Calculated properties

FeCuZn in I4mm | r2SCAN meta-GGA | average Bader volume per Fe atom 12.0 Å^3 | average Bader volume per Cu atom 12.4 Å^3 | average Bader volume per Zn atom 12.4 Å^3
MgPdAgGa in F-43m | r2SCAN meta-GGA | formation energy per atom -0.41 eV/atom
Na₄Pu₃HfTe₈ in R3̄m | r2SCAN+rVV10 | Pu 6d orbital occupancy per atom 2.0 | Pu 5f orbital occupancy per atom 5.5 | centre of gravity of the occupied Pu 5f states with respect to the Fermi energy -1.00 eV | Hf 5d orbital occupancy per atom 2.6 | Te 5s orbital occupancy per atom 1.7 | centre of gravity of the occupied Te 5s states with respect to the Fermi energy -11.47 eV
TaV₂Sn in P4/mmm | r2SCAN meta-GGA | density of electronic states at εF 0.75 per eV per atom
Sc₃Hf₅As₈ in R3̄m | r2SCAN meta-GGA | density of electronic states at εF 0.40 per eV per atom
CoRuAs4 in P2/m | r2SCAN meta-GGA | logarithmic derivative of the magnetic moment with respect to volume 9.41 | B 146 GPa
V₂MoIn in P4/mmm | r2SCAN meta-GGA | mean Bader effective charge QB of V 0.59 e | mean Bader effective charge QB of Mo -0.62 e | mean Bader effective charge QB of In -0.57 e
Sr₆Ni₂Ag in Immm | r2SCAN meta-GGA | magnetic polarization J 0.046 T | Fermi-level spin polarization 7 %
C₁₃H₁₄Cl₂CoN₂ in Imm2 | r2SCAN+rVV10 shifted to the HSE06 gap | a-axis refractive index at 589 nm 1.87 | refractive index along the b axis at 589 nm 1.89 | real part of the refractive index for E ∥ c at 589 nm 1.74
lanthanum dioxide carbonate in Cmcm | r2SCAN meta-GGA | ΔE(VB1–VB2) 0.00 eV
AgHg₂RhF₈ in P2/m | HSE06 hybrid DFT | calculated energy gap 2.09 eV
Y₂Ni₃Ga₄Al in P4̄m2 | r2SCAN meta-GGA | Fermi-level DOS projected onto Y 4d orbitals (per eV per Y atom) 0.70 | Fermi-level DOS projected onto Ni 3d orbitals (per eV per Ni atom) 0.57 | Fermi-level DOS projected onto Ga 4s orbitals (per eV per Ga atom) 0.028 | Fermi-level DOS projected onto Ga 4p orbitals (per eV per Ga atom) 0.40 | Fermi-level DOS projected onto Al 3p orbitals (per eV per Al atom) 0.23
La₂Au₃Ga in Imm2 | r2SCAN meta-GGA | reflectivity for light of wavelength 450 nm 41 % | reflectivity for light of wavelength 550 nm 51 % | reflectivity for light of wavelength 633 nm 50 % | reflectivity for light of wavelength 650 nm 51 %
BaAg₂In₆ in P4/mmm | r2SCAN meta-GGA | atomic volume 26.6 Å3/atom
scheelite-type HfSiO4 in I41/a | r2SCAN meta-GGA | electron DOS effective mass 16 mₑ | Nc at 300 K 1.6e+21 cm^-3 | energy difference between the first and second conduction bands 0.00 eV | hole eff. mass 2.3 mₑ | hole DOS effective mass 6.0 mₑ | effective DOS Nv (T = 300 K) 3.7e+20 cm^-3
NbRh₂Pt in P4/mmm | r2SCAN meta-GGA | formation energy per atom -0.65 eV/atom